Computed values

HSE06+D3 predicts that a sheet of CdI2-type CaI2 (space group P-3m1) (2 layers) has an average electron effective mass of 0.54 mₑ. PBEsol gives the neutral V_Rh defect (next to 3 Ga, 4 La and 3 Rh) in Ga2 La3 Rh4 (space group No. 12) (27-atom cell, from the pure elements) an E_form of 1.22 eV.